Compound	System	Theory	Remark	Core-level Mo 3d5/2 binding energy (from the Fermi level, calibrated to one measured line) [eV]	Core-level Mo 3d5/2 binding-energy shift (relative to the substrate's own line) [eV]
bare Mo(110)	surface Mo atom (bonded to 10 Mo, and to Zn of the adsorbate; level with the adsorbate-free surface's top heavy atom; one of 3 alike) beside reacted ZnMe2 (split into CH3Zn (on Mo) and CH3 (on Mo)), coverage 0.89 per nm²	RPBE ΔSCF on r²SCAN+rVV10 geometries	its lab check passed, but had no case like this; other products may be lower	227.62	-0.28